Calculated properties

According to r²SCAN+SOC, Nb$_{4}$Rh$_{4}$Sn$_{3}$Sb (P$\bar{4}$3m, #215) has a volume of 19.6 Å³ per atom.
According to GGA-PBEsol, BaAu$_{2}$SiTe$_{3}$Se (P1, #1) (+0.8% uniaxial strain along [100]) has a volume of 29.9 Å³ per atom.